DFT results

* Ga3AlP2As2 [R3m], neutral Ga-on-Al antisite defect, 32-atom cell: HSE06@PBE calculated widest gap in the density of states around EF 1.692 eV, calculated energy gap between occupied and unoccupied states 1.692 eV
* ThPtSn [F-43m], Zr substituting for Th, 1 in 8: r2SCAN lattice parameter a 6.748 angstrom, ⟨d⟩ from the doped site to its 4 NNs 2.789 angstrom, ΔV/V (per-atom volumes) -2.124 %